Calculations on Si substituting for Mo at the (103)[010] symmetric tilt grain boundary in C11b MoSi2 (substituting on the most compressed Mo site, one antisite atom per 0.99 nm²) with r²SCAN (remark: not checked against measurements) yield a segregation energy from substitutional solution in the MoSi2 bulk (negative when the solute is bound) of 0.07 eV.